Computed values

Sr2Cu4AlGe3 (C222) / HSE12 / electronic DOS in a window of about ±0.4 eV centered on the Fermi energy 0.334 states/eV per atom
ordered InP₀.₇₅Sb₀.₂₅ (R3m, rhombohedral), V_P× (site 3 of 3), supercell of 32 atoms / HISS (remark: doubtful) / net spin magnetisation per cell 0.250 Bohr magnetons / largest on-site spin moment 0.037 Bohr magnetons
V₂CuGa (P2₁/m, monoclinic) / DFT (r2SCAN) / unit-cell parameter a 3.983 angstrom / b 3.161 angstrom / c 8.371 angstrom / density ρ 7.417 g/cc / average nearest-neighbour interatomic distance 2.541 angstrom / lattice parameter β (conventional cell) 92.42 °
Mg₄La₃ (I4/mmm, tetragonal), Laᵢ×, lanthanum-rich, 35 atoms/cell / DFT (PBEsol) / energy of formation 1.34 eV
MgLaSn (P6₃/mmc, hexagonal) / r2SCAN-L / electronic DOS in a window of about ±0.4 eV centered on the Fermi energy 0.347 states/eV per atom
CaScCuSe₃ (Cmcm, orthorhombic), Pt_Cu, 1-in-6 replacement / hybrid DFT (HSE06) / theoretical largest Eg near the Fermi energy 1.409 eV / theoretical HOMO-LUMO gap 0.000 eV
ordered Ga₀.₄Al₀.₆As₀.₆Sb₀.₄(1 0 0) (Imm2, orthorhombic), 8.3 Å thin film / hybrid DFT (HSE06) / electron affinity 3.92 eV
CaTi₂N₃(0 1 0) (Immm, orthorhombic), 8.3 Å thin film / DFT (r2SCAN) / electronic DOS in a window of about ±0.2 eV centered on the Fermi energy 0.345 states/eV per atom
Si7C (I-42m), N substituting for C, 1 in 8 / BEEF-vdW (remark: doubtful: it includes the strain energy of another functional's geometry) / substitutional energy 0.25 eV
Mg₃ZnCd₂S₃Se₃ (Cm, monoclinic) / DFT (PBEsol) / orientationally averaged effective hole mass (harmonic average) 0.441 m0 / alloy formation enthalpy from the Cm parent compounds MgZnSSe and MgCdSSe -2.402 meV atom⁻¹
ordered PdIn₀.₅Ga₀.₅(101̄0) (P6₃/mmc, hexagonal), 10.8 Å thin film / DFT (r2SCAN) / surface energy 1.59 J/m^2
UPO₄Cl(0 0 1) (Cmcm, orthorhombic), 7.0 Å thin film / MS-PBEl / ionisation energy 4.93 eV
Ba₃Pd₇In₂ (C2/m, monoclinic), Pb_In, 1-in-6 replacement / PET-OMAD-S (machine-learned potential) / substitutional energy 0.66 eV
BaIrPdIn₂ (Cmme, orthorhombic) / DFT (PBEsol) / electronic DOS in a window of about ±0.4 eV centered on the Fermi energy 0.553 states/eV per atom
BaSr₂Ga₂Si₂ (Immm, orthorhombic) / PET-OMat-S (machine-learned potential) / modulus of rigidity (Hill average) 27.93 GPa / Young's modulus (Voigt–Reuss–Hill average) 67.76 GPa / νH 0.213 / aggregate compressional wave velocity VP 4.262 km/s / S-wave velocity of the polycrystalline material 2.573 km/s / Debye temperature (elastic) 277.0 K
ordered Sn₀.₅Ge₀.₅O (Pc, monoclinic) / rev-vdW-DF2 / volume 17.8 Å³/atom
Ga₄Al₃N₇ (R3m, rhombohedral), C_N (site 7 of 7), 4.76% C substitution / mBEEF / theoretical HOMO-LUMO gap 0.000 eV
Cu₂Al(101̄0) (P3̄m1, trigonal), 14.2 Å thin film / r2SCAN+D3(BJ)-ATM (remark: doubtful: the cells may differ in a second way, such as a distortion that only some of them made, so their differences needn't come from the stated change) / surface energy 1.92 J/m^2
ordered In₀.₂₅Al₀.₇₅As₀.₁₂₅Sb₀.₈₇₅ (P3m1, trigonal), V_Sb× (site 5 of 7), supercell of 48 atoms / hybrid DFT (HSE06) / theoretical HOMO-LUMO gap 0.000 eV
In2MnZr2Se6 (C2/m), (010) surface, 11.3 Å film / hybrid DFT (HSE06) / net spin moment 0.45 Bohr magnetons per atom
cubic perovskite KTaO₃ / DD-r2SCANH / theoretical largest Eg near the Fermi energy 4.015 eV / theoretical HOMO-LUMO gap 4.015 eV; vs experiment: band gap = 3.5 eV (perovskite)
ScZr4Co5 (P4/mmm), (101) surface, 9.2 Å film / hybrid DFT (HSE06) / electronic DOS in a window of about ±0.2 eV centered on the Fermi energy 0.364 states/eV per atom / near-EF spin polarization 31.69 % / largest on-site spin moment 1.797 Bohr magnetons
Cs2VF4 (I4/mmm), (100) surface, 10.6 Å film / r2SCAN+D3(BJ)-ATM (remark: not the ground state) / ionisation energy 1.41 eV
Ba₃CaGa₃ (P6₃/mmc, hexagonal), Gaᵢ×, 42-atom cell, chemical potentials of the pure elements / MACE-MPA-0 (machine-learned potential) / energy of formation 0.58 eV
In3AlGaP5 (C2221) / hybrid DFT (HSE06) / alloy formation enthalpy from the I4̄m2 parent compounds In₃Ga₂P₅ and In₃Al₂P₅ 0.881 meV atom⁻¹
CaZnAs(0 0 1) (C2/m, monoclinic), 12.7 Å thin film / DFT (PBEsol) / ionisation energy 3.23 eV
TiTa (P4/mmm, tetragonal), Ti_Ta× (8-fold site), supercell of 32 atoms / hybrid DFT (HSE06) / electronic DOS in a window of about ±0.4 eV centered on the Fermi energy 1.259 states/eV per atom
BaMo₂F₈(0 1 0) (Immm, orthorhombic), 12.5 Å thin film / DFT (PBEsol) (remark: not the ground state) / largest on-site spin moment 1.854 Bohr magnetons
MgPtIn(1 1 0) (F4̄3m, cubic), 8.9 Å thin film / mBEEF / workfunction 4.20 eV
RbLiWO₄(1 0 0) (I4̄, tetragonal), 14.4 Å thin film / SG4 / electron affinity 2.06 eV
CsBeF₃(0 0 1) (P2₁2₁2₁, orthorhombic), 6.5 Å thin film / HISS / ionisation energy 9.51 eV
Mn2Fe5Co (P-6m2) / DFT (PBEsol) / electronic DOS in a window of about ±0.2 eV centered on the Fermi energy 1.289 states/eV per atom / near-EF spin polarization 1.98 % / modulus of rigidity (Hill average) 187.4 GPa / Young's modulus (Voigt–Reuss–Hill average) 465.1 GPa / elastic constant C11 553.4 GPa / elastic constant C12 188.0 GPa